Calculated properties

- non-crystalline In–Ga–Zn oxide with [In]:[Ga]:[Zn] = 1:3:6, O atom (bonded to 1 Ga and 3 Zn; 3.19 Å from the defect) at an O vacancy (charge +2; the missing O was bonded to 1 Ga and 2 Zn; nearest metals Zn at 1.8 Å, Ga at 2.4 Å, Zn at 2.5 Å, Zn at 2.7 Å and Ga at 2.8 Å): LAK on r2SCAN geometries (remark: such values missed their lab check; a learned potential made the glass; includes a lasting rearrangement of the glass) oxygen-17 quadrupolar coupling C_Q -2.46 MHz
- amorphous oxide of In and Zn in the atomic ratio 5:1, mean spectrum of 8 random O atoms, defect-free quenched configuration #3, spectral broadening 1 eV, measured ZnO peak used as the energy calibration standard: r2SCAN with a full core hole (remark: such values missed their lab check; a learned potential made the glass) O K-edge absorption threshold (taken at a cross-section of 0.25 Mb) 531.40 eV, centroid energy of the O K-edge absorption spectrum between 528 and 548 eV 538.22 eV, O K-edge NEXAFS peak position (1st of 2) 533.3 eV, O K-edge absorption peak energy (2nd of 2 peaks) 537.5 eV